Simulation summary

Compound; Symmetry; Functional; Result
Pt3Sb2S2; I2_13, cubic; r²SCAN; "interband imaginary permittivity ε″ at 3 eV 11; interband imaginary permittivity ε″ at 5 eV 6.4"
Ba2GeSi2; C2/m, monoclinic; r²SCAN; "interband imaginary permittivity ε″ at 0.5 eV 25; interband imaginary permittivity ε″ at 0.75 eV 27; interband imaginary permittivity ε″ at 1 eV 19; interband imaginary permittivity ε″ at 1.25 eV 18; interband imaginary permittivity ε″ at 1.5 eV 14; interband imaginary permittivity ε″ at 2 eV 12"
Ti2GeN; P6_3/mmc, hexagonal; r²SCAN; "interband imaginary permittivity ε″ at 0.5 eV 38; interband imaginary permittivity ε″ at 0.75 eV 46; interband imaginary permittivity ε″ at 1 eV 43; interband imaginary permittivity ε″ at 1.25 eV 22; interband imaginary permittivity ε″ at 1.5 eV 17; interband imaginary permittivity ε″ at 2 eV 20"
Ti6IrC4; Cmcm; r²SCAN; "interband imaginary permittivity ε″ at 3 eV 16; interband imaginary permittivity ε″ at 5 eV 11"
Al4Ag; I4/m, tetragonal; r²SCAN; "interband imaginary permittivity ε″ at 0.5 eV 112; interband imaginary permittivity ε″ at 0.75 eV 82; interband imaginary permittivity ε″ at 1 eV 54; interband imaginary permittivity ε″ at 1.25 eV 32; interband imaginary permittivity ε″ at 1.5 eV 23; interband imaginary permittivity ε″ at 2 eV 25"
Zn6ZrSc; P-6m2, hexagonal; r²SCAN; "interband imaginary permittivity ε″ at 0.5 eV 90; interband imaginary permittivity ε″ at 0.75 eV 62; interband imaginary permittivity ε″ at 1 eV 52; interband imaginary permittivity ε″ at 1.25 eV 28; interband imaginary permittivity ε″ at 1.5 eV 23; interband imaginary permittivity ε″ at 2 eV 16"
CuHoAs2; P4/nmm, tetragonal; r²SCAN; "interband imaginary permittivity ε″ at 0.5 eV 24; interband imaginary permittivity ε″ at 0.75 eV 20; interband imaginary permittivity ε″ at 1 eV 12; interband imaginary permittivity ε″ at 1.25 eV 11; interband imaginary permittivity ε″ at 1.5 eV 11; interband imaginary permittivity ε″ at 2 eV 12"
Sr3Ge2Si2; C2/m, monoclinic; r²SCAN; "interband imaginary permittivity ε″ at 0.5 eV 14; interband imaginary permittivity ε″ at 0.75 eV 21; interband imaginary permittivity ε″ at 1 eV 17; interband imaginary permittivity ε″ at 1.25 eV 12; interband imaginary permittivity ε″ at 1.5 eV 14; interband imaginary permittivity ε″ at 2 eV 11"
PdFeY2C; P4/mmm, tetragonal; r²SCAN; "interband imaginary permittivity ε″ at 3 eV 10; interband imaginary permittivity ε″ at 5 eV 6.3"
Mo2Er2C3; C2/m, monoclinic; r²SCAN; "interband imaginary permittivity ε″ at 3 eV 8.8; interband imaginary permittivity ε″ at 5 eV 9.9"
InCu6Mg; Amm2, orthorhombic; r²SCAN; "interband imaginary permittivity ε″ at 0.5 eV 75; interband imaginary permittivity ε″ at 0.75 eV 43; interband imaginary permittivity ε″ at 1 eV 33; interband imaginary permittivity ε″ at 1.25 eV 22; interband imaginary permittivity ε″ at 1.5 eV 13; interband imaginary permittivity ε″ at 2 eV 4.6"
Sc4CPS2; P2/m, monoclinic; r²SCAN; "interband imaginary permittivity ε″ at 3 eV 8.5; interband imaginary permittivity ε″ at 5 eV 8.5"